{"formula": "interstitial oxygen in amorphous Ga2O3", "case": "averaged across sites", "xc": "HISS", "remark": "a learned potential made the glass; not checked against measurements; a lower hop is often missed", "lowest single-hop barrier (charge -2, the spare oxide ion moves on) [eV]": 1.09}
{"formula": "rutile SnO2(110) fluorinated to a coverage of 9.3 F atoms/nm²", "case": "ligand transfer F* + Hacac → acac* + HF, which hands acac to a top Sn atom (originally bonded to 5 O and 1 F), 1.29 nm^2 surface supercell", "xc": "RPBE//r2SCAN+rVV10", "remark": "not checked against measurements; its electronic state is in doubt; sensitive to the slab's thickness; the product has a lower form", "ΔE (separated reactants → separated products) [eV]": 0.86}